With HSE06, we obtain for BeZr$_4$Ta$_2$Br$_{12}$ (beryllium zirconium tantalum bromide) in P$\bar{1}$ a calculated band gap of 0.99 eV.
With the study of adsorption in the RPA (on RPBE's orbitals and structures), we obtain for L10 PtZn (101) in P4/mmm (sites: 2) an energy of CO on one atom less that at its best other site, in the RPA of -0.29 eV.
With r2SCAN, we obtain for intermetallic Er$_2$ZrNi$_2$ in P$\bar{1}$ (remark: 4f moments left out) a net moment of 0.00 μB per atom.
Calculations on intermetallic TaNi$_2$Pt (011) in Pmn2$_1$ (non-spin-polarized) with r2SCAN yield a surface energy of 2.71 J/m².
Calculations on Zr3P2SeI in R3m with r2SCAN+D4 yield an energy of formation of -1.46 eV per atom.
Calculations on Sc$_3$Si$_2$ (scandium silicide) in P6$_3$mc with r2SCAN yield an energy of formation of -0.77 eV per atom.
With DD-r2SCANH with spin-orbit coupling, we obtain for GeOsS in P2$_1$2$_1$2$_1$ a calculated band gap of 0.90 eV.
With an estimate of Ce³⁺'s light (r2SCAN+U ΔSCF and a learned potential's force constants, scaled to measurement), we obtain for NaLiGd$_2$Si$_4$N$_8$ in Pca2$_1$ an estimated energy of Ce³⁺'s 5d-4f emission of 2.09 eV.
With HSE06 with spin-orbit coupling where it matters, averaged at 300 K, over all directions, we obtain for sulvanite-type Cu3TaS4 in P-43m (carriers: holes) a mean hole mass in HSE06 of 1.02 mₑ.
Calculations on TlAl$_7$P$_8$S$_{32}$ in I$\bar{4}$ with HSE06+D3 yield a calculated band gap with spin-orbit coupling of 3.06 eV, a density of 2.69 g/cm³ and an energy above competing phases of 23 meV/atom.
Calculations on PbSb2O6-type CaSb$_2$O$_6$ in P$\bar{3}$1m with r2SCAN yield a density of 5.23 g/cm³, an energy above competing phases of -78 meV/atom and a cohesive energy of 4.76 eV/atom.
With r2SCAN, we obtain for intermetallic Au$_3$In$_2$ in P$\bar{3}$m1 an energy of formation of -0.22 eV per atom.